orthorhombic LaBiTe [Pnma, #62], La-site Sr, 1 in 8 | DFT-r2SCAN | a-axis lattice constant 8.151 Å | unit-cell edge length b 4.457 Å | unit cell dimension c 11.05 Å | ⟨dNN⟩ (dopant site, 9-fold coordination) 3.484 Å | relative change in mean atomic volume 0.341 %
A15 Ti₃Pt, Ti-site Ge, 1 in 24 | DFT-r2SCAN | a-axis lattice constant 5.018 Å | ⟨dNN⟩ (dopant site, 14-fold coordination) 2.921 Å | relative change in mean atomic volume -0.279 %
tetragonal WPt₉In₂ [P4/mmm, #123], Pt-site Al (site 3 of 4), 1 in 18 | DFT-r2SCAN | a-axis lattice constant 4.005 Å | unit cell dimension c 11.86 Å | ⟨dNN⟩ (dopant site, 12-fold coordination) 2.813 Å | relative change in mean atomic volume -0.259 %
orthorhombic MgCd₃Sn₂O₈ [Imm2, #44] | DFT-r2SCAN | a-axis lattice constant 6.325 Å | unit-cell edge length b 6.418 Å | unit cell dimension c 9.289 Å
WC-type niobium nitride, Nb-site Zn, 25% Zn | DFT-r2SCAN | a-axis lattice constant 2.961 Å | unit cell dimension c 2.818 Å | ⟨dNN⟩ (dopant site, 6-fold coordination) 2.254 Å | relative change in mean atomic volume -1.255 %
trigonal Li₁₄MnCuO₉ [P3, #143] | DFT-PBEsol | a-axis lattice constant 5.747 Å | unit cell dimension c 7.911 Å
SnGeSi4 [Pm], Ga substituting for Si (site 4 of 8), 1 in 16 | DFT-r2SCAN | a-axis lattice constant 6.898 Å | unit-cell edge length b 3.984 Å | unit cell dimension c 9.959 Å | ⟨dNN⟩ (dopant site, 4-fold coordination) 2.461 Å | relative change in mean atomic volume 0.153 %
β1-K₂ThF₆ | DFT-HSE06 | a-axis lattice constant 6.624 Å | unit cell dimension c 3.829 Å [measured: a = 6.579, c = 3.824 Å (β1)]
triclinic SrAg₂SnS₃Se [P1, #1] | DFT-r2SCAN | a-axis lattice constant 6.346 Å | unit-cell edge length b 6.380 Å | unit cell dimension c 6.398 Å
orthorhombic Pb₈Se₃Te₅ [Pmm2, #25] | DFT-r2SCAN | a-axis lattice constant 4.527 Å | unit-cell edge length b 9.053 Å | unit cell dimension c 12.96 Å
MnN [I4/mmm], P substituting for N, 1 in 16 | DFT-PBEsol | a-axis lattice constant 2.940 Å | unit cell dimension c 4.091 Å | ⟨dNN⟩ (dopant site, 6-fold coordination) 2.221 Å | relative change in mean atomic volume 3.943 %
rhombohedral Zn₂In₂O₅ [R3m, #160], O-site Se (site 5 of 5), 1 in 20 | DFT-r2SCAN | a-axis lattice constant 3.459 Å | unit cell dimension c 34.84 Å | mean distance between the dopant and the closest atom 2.259 Å | relative change in mean atomic volume 3.690 %